- MnNiSn in F-43m, No. 216, (110) slab, thickness t = 10.2 Å: PBEsol (remark: doubtful) DOS spin polarization near EF -6.64 %
- Hg3Zn5S8 in Pm: DD-RSH-CAM calculated max. energy gap near EF 2.253 eV, calculated electronic gap between occupied and empty levels 2.253 eV